{"compound": "Pnnm RuAs2(010) covered by Pnma NiSi(011)", "method": "r2SCAN+rVV10", "shortest interatomic distance across the interface [Å]": 2.28, "dipole-induced potential shift at the interface [eV]": -0.09}
{"compound": "CuZn(110) on a Li2SiO3(100) (lithium metasilicate structure) substrate", "method": "r2SCAN+rVV10", "remark": "this method failed a lab check: a work of adhesion's change between two substrates", "work of separation [J m-2]": 0.47, "work of adhesion W_ad (at most 2γ_metal) [J m-2]": 0.47, "contact angle (CA) [deg]": 135}
{"compound": "β-In0.25Al0.75GaO3/β-Ga1.75Al0.25O3 heterojunction, (010) orientation, at the in-plane lattice constant of β-Ga1.75Al0.25O3", "method": "a dielectric-dependent hybrid+SOC", "remark": "this method failed a lab check: barrier for holes", "valence band discontinuity ΔE_v (positive if higher in β-In0.25Al0.75GaO3) [eV]": -0.024}
{"compound": "P6_3/m LaBr3(10-10) covered by Fm-3m ZrO2(111)", "method": "r2SCAN+rVV10", "work of separation [J m-2]": 0.19, "shortest interatomic distance across the interface [Å]": 2.96, "dipole-induced potential shift at the interface [eV]": 0.50}
{"compound": "Er3Si5 contact on N-terminated diamond(110)", "method": "r2SCAN with HSE06 band edges", "remark": "this method failed its lab check; 4f levels left out", "electron barrier height [eV]": 2.40, "hole barrier height [eV]": 2.89}
{"compound": "P4_2/mnm V8N(100) covered by Fm-3m Pt(100)", "method": "r2SCAN+rVV10", "work of separation [J m-2]": 6.49, "shortest interatomic distance across the interface [Å]": 2.37, "contact potential difference V_CPD [eV]": 0.98}
{"compound": "P4_2/mnm SnO2(100) covered by P-3m1 Sc2C(01-11)", "method": "r2SCAN+rVV10", "remark": "this method failed a lab check: work of separation", "work of separation [J m-2]": 4.43}
{"compound": "In0.0625Al0.5625Ga0.375N/Ga0.125Al0.875N heterojunction, (0001) orientation, at the in-plane lattice constant of GaN", "method": "HSE06+SOC", "conduction band discontinuity ΔE_c (positive if higher in Ga0.125Al0.875N) [eV]": 0.660, "calculated band gap of In0.0625Al0.5625Ga0.375N [eV]": 3.946, "calculated band gap of Ga0.125Al0.875N [eV]": 4.799}
{"compound": "Ru(0001)/BiOBr monolayer junction", "method": "r2SCAN+rVV10", "work per unit area to rigidly separate the interface [J m-2]": 0.610, "interface distance d [Å]": 2.579, "WF of the contact [eV]": 5.126, "shift of the vacuum level caused by the 2D overlayer [eV]": -0.795}
{"compound": "NbAu2 on AlGaN2(10-10)", "method": "r2SCAN with HSE06 band edges", "remark": "this method failed its lab check", "electron barrier height [eV]": 1.66, "hole barrier height [eV]": 2.52}
{"compound": "a-Zn0.9Ga0.1O1.05/4H-SiC", "method": "dielectric-dependent PBE0", "remark": "a learned potential made the glass", "calculated forbidden gap width of the dielectric [eV]": 2.984}
{"compound": "Fm-3m LiF(100) covered by I23 Bi12SiO20(110)", "method": "r2SCAN+rVV10 with HSE06 band edges", "valence band discontinuity ΔE_v (positive if higher in Bi12SiO20) [eV]": 2.98}